Zr₄CuAs (zirconium copper arsenide) (space group #124) | DFT (LDA) | average DOS within approximately ±0.4 eV of the Fermi level: 0.934 states/eV per atom
intermetallic MgZr₂Mo (space group #123), neutral H interstitial (Hᵢ), 32-atom cell | DFT-HSE06 | average DOS within approximately ±0.4 eV of the Fermi level: 0.674 states/eV per atom
WMoSiGe3 (space group Cm) | DFT-HSE06 | average DOS within approximately ±0.4 eV of the Fermi level: 0.109 states/eV per atom
NpNi₂Si₂ (neptunium nickel silicide) (space group #139), neutral missing Ni atom (VNi), 40-atom cell | DFT-PBEsol | average DOS within approximately ±0.4 eV of the Fermi level: 1.685 states/eV per atom | total spin moment per cell: 0.000 μ_B | maximum local spin moment: 3.190 μ_B
Pt₅InGe (platinum indium germanide) (space group #123), substitutional Cu impurity at the Pt site (CuPt) (12-fold site), 1 in 20 | DFT-HSE06 | average DOS within approximately ±0.4 eV of the Fermi level: 0.260 states/eV per atom
Mg3Zn9Al2 (space group Immm) | DFT-r2SCAN | average DOS within approximately ±0.4 eV of the Fermi level: 0.279 states/eV per atom
Zr2Ni2GeSb (space group Fdd2), Ta substituting for Zr, 1 in 8 | AM05 | average DOS within approximately ±0.4 eV of the Fermi level: 0.475 states/eV per atom
AlSnS₂ (aluminum tin sulfide) (space group #166) | DFT-r2SCAN | average DOS within approximately ±0.4 eV of the Fermi level: 0.178 states/eV per atom
intermetallic BaPd₂Bi₃ (space group #166), neutral N interstitial (Nᵢ), 24-atom cell | HISS | average DOS within approximately ±0.4 eV of the Fermi level: 0.308 states/eV per atom
intermetallic La₂Pd₅Zn₂ (space group #123), neutral missing La atom (VLa) (16-fold site), 36-atom cell | HSEsol | average DOS within approximately ±0.4 eV of the Fermi level: 0.304 states/eV per atom
Ba₂AuCu₃As₄ (barium gold copper arsenide) (space group #115), neutral Au on the Cu site (AuCu) (4-fold site), 40-atom cell | r2SCAN+SOC | average DOS within approximately ±0.4 eV of the Fermi level: 0.370 states/eV per atom
Ti3NbCo8 (space group Cm), Ag substituting for Ti (next to 12 Co and 4 Ti), 1 in 9 | HISS | average DOS within approximately ±0.4 eV of the Fermi level: 0.791 states/eV per atom
MgLaRhGe₂ (magnesium lanthanum rhodium germanide) (space group #119), substitutional Ba impurity at the La site (BaLa), 1 in 5 | DFT-r2SCAN | average DOS within approximately ±0.4 eV of the Fermi level: 0.541 states/eV per atom
CsCl-type LaTl (space group Pm-3m) | DFT-HSE06 | average DOS within approximately ±0.4 eV of the Fermi level: 0.589 states/eV per atom
intermetallic YCu₄AlGa (space group #119) | vdW-DF-C09 | average DOS within approximately ±0.4 eV of the Fermi level: 0.345 states/eV per atom
Y3MgZnGa (space group Cm) | BLYP | average DOS within approximately ±0.4 eV of the Fermi level: 0.797 states/eV per atom
intermetallic Nb₁₀Sn₇ (space group #162), substitutional Cd impurity at the Sn site (CdSn) (6-fold site), 1 in 14 | WC | average DOS within approximately ±0.4 eV of the Fermi level: 0.615 states/eV per atom
Sr2PtNi3Ge4 (space group P-4m2) | r2SCAN+SOC | average DOS within approximately ±0.4 eV of the Fermi level: 0.551 states/eV per atom
WC-type molybdenum monocarbide, substitutional Ge impurity at the Mo site (GeMo), 1 in 18 | DFT-r2SCAN | average DOS within approximately ±0.4 eV of the Fermi level: 0.279 states/eV per atom
intermetallic PtAuGa₂ (space group #164), neutral missing Pt atom (VPt), 36-atom cell | HISS | average DOS within approximately ±0.4 eV of the Fermi level: 0.307 states/eV per atom
Sn₃Ge₁₁ (tin germanide) (space group #160), substitutional In impurity at the Sn site (InSn) (site 2 of 3), 1 in 9 | DFT (LDA) | average DOS within approximately ±0.4 eV of the Fermi level: 0.113 states/eV per atom
intermetallic CrAu₁₂Ag₃ (space group #123), neutral missing Ag atom (VAg) (site 2 of 2), 32-atom cell | BEEF-vdW | average DOS within approximately ±0.4 eV of the Fermi level: 0.351 states/eV per atom | spin polarisation in the vicinity of the Fermi level: 7.94 % | total spin moment per cell: 8.771 μ_B | maximum local spin moment: 3.773 μ_B
SrMg6Zn4 (space group P-6m2), Al substituting for Mg (12-fold site), 1 in 18 | DFT-PBEsol | average DOS within approximately ±0.4 eV of the Fermi level: 0.363 states/eV per atom
In5Ga2Sn4 (space group C2/m), neutral In vacancy (9-fold site), 33-atom cell | DFT-PBEsol | average DOS within approximately ±0.4 eV of the Fermi level: 0.464 states/eV per atom